Computed values

- Y4PdTe2Se (P2/m): r²SCAN+rVV10 states at the Fermi level 0.54 per eV per atom
- Ba2RuZnN (P4/mmm): r²SCAN+rVV10 shear modulus 30.6 GPa, Young's modulus 78.9 GPa, Poisson ratio 0.29, density 6.10 g/cm³, hydrostatic bulk modulus 55.6 GPa, universal anisotropy index 3.8
- ZrPd2Si2 (Cmc2_1): r2SCAN electrons per atom (filled shells, Zr 4d) 3.1, band centre from the Fermi level (filled shells, Zr 4d) -2.34 eV, electrons per atom (filled shells, Pd 4d) 9.2, band centre from the Fermi level (filled shells, Pd 4d) -4.32 eV, electrons per atom (filled shells, Si 3p) 2.9, band centre from the Fermi level (filled shells, Si 3p) -4.12 eV
- Y3Ga4Ge2 (P-62m): r2SCAN formation energy -0.7 eV per atom
- Zr3Ni4Sb2As2 (I-42m): r2SCAN theoretical least direct gap with spin-orbit coupling 1.00 eV
- Cs3Tm(PO4)2 (P-3m1): r²SCAN shifted to the HSE06 gap refractive index at 589 nm (across c) 1.70, refractive index at 589 nm (along c) 1.68
- K2PuCl6 (P-1): r²SCAN+rVV10 electron mass (at 18° from the normal to the ab plane) 14 m_e, electron mass (along a) 33 m_e
- CoIn(BO3)2 (R-3): r²SCAN+U quadrupole coupling size (In) 91.8 MHz, highest NQR line (In) 15.3 MHz, field gradient Vzz (B) 2.80 ×10²¹ V/m², field gradient's asymmetry (B) 0.00, quadrupole coupling size (B) 2.75 MHz, highest NQR line (B) 1.38 MHz
- Y2ZrCu (P4/mmm): r2SCAN electrons per atom (filled shells, Y 4d) 2.2, band centre from the Fermi level (filled shells, Y 4d) -1.42 eV, electrons per atom (filled shells, Zr 4d) 3.1, band centre from the Fermi level (filled shells, Zr 4d) -0.85 eV, electrons per atom (filled shells, Cu 3d) 9.7, band centre from the Fermi level (filled shells, Cu 3d) -3.07 eV
- Sr3TiMo2O9 (C2): r²SCAN+U elastic constant (C46) -18.9 GPa
- Ca2Au6Zn3 (R-3c): r2SCAN plasma frequency 4.50 eV, rms Fermi velocity 6.84 ×10⁵ m/s, resistivity times mean free path 17.7 ×10⁻¹⁶ Ω m², lowest plasma frequency 4.21 eV, highest plasma frequency 5.04 eV, resistivity times mean free path along best axis 14.8 ×10⁻¹⁶ Ω m²
- La2Rh2Zn15 (R-3m): r2SCAN mean Bader charge (La) 1.44 e, mean Bader charge (Rh) -0.69 e, mean Bader charge (Zn) -0.10 e
- Ti2RhGa (Cmmm): r2SCAN permittivity at 633 nm (ε1) 2.3, permittivity at 633 nm (ε2) 26
- KCaRhCl6 (P-31c): r²SCAN+rVV10 hole mass (in the ab plane) 8.8 m_e, hole mass (along c) 5.4 m_e
- CaAc2InN (P4/mmm): r²SCAN+rVV10 wavelength (dip in reflectance) 400 nm, reflectance (dip in reflectance) 40 %
- Pt3Se2 (R32): r2SCAN resistivity times mean free path along worst axis 22.4 ×10⁻¹⁶ Ω m²
- Mo2SbS2 (P21/m): r2SCAN absorption of a small sphere in water (400 to 700 nm) 6.9 μm²/μm³, absorption of a small sphere in water (700 to 1350 nm) 4.5 μm²/μm³
- La3Co2Si3 (P2_1/m): r2SCAN formation energy -0.6 eV per atom
- LiUF5 (I4_1/a): r²SCAN+U elastic constant (C16) -3.8 GPa
- ordered Hf0.5Ti0.5O2 (I4_1/a): r2SCAN mean electron effective mass 3.00 electron masses
- CrP2O7 (P2_1/c): r²SCAN+U formation energy -2.3 eV per atom
- BaMgPtZn2 (Imm2): r2SCAN absorption of a small sphere in water (400 to 700 nm) 26 μm²/μm³, absorption of a small sphere in water (700 to 1350 nm) 3.9 μm²/μm³
- ZrSiP2 (Pm): r2SCAN elastic constant (C44) 81.9 GPa, elastic constant (C55) 90.1 GPa, elastic constant (C66) 112 GPa, elastic constant (C15) -11.9 GPa, elastic constant (C25) -7.6 GPa, elastic constant (C35) -17.0 GPa
- SrInGa2 (Pnma): r2SCAN field gradient Vzz (Sr) -0.25 ×10²¹ V/m², field gradient's asymmetry (Sr) 0.14, quadrupole coupling size (Sr) 1.82 MHz, highest NQR line (Sr) 0.303 MHz, field gradient Vzz (In) 4.49 ×10²¹ V/m², field gradient's asymmetry (In) 0.91